## diamond cubic Si, substitutional S adjacent to substitutional Zn, charge +1, spin 1/2, about Cs symmetry, nucleus: Si with 4 Si at 2.35 to 2.36 Å, 3.81 Å from the atom with the most spin, mean of 2 alike, the lower in isotropic coupling's size of 2 such
DD-PBE0 on HSE06 geometries results
remark: probably depends on the cell's size
integrated spin magnetization in the atom's Voronoi volume: 0.014 electrons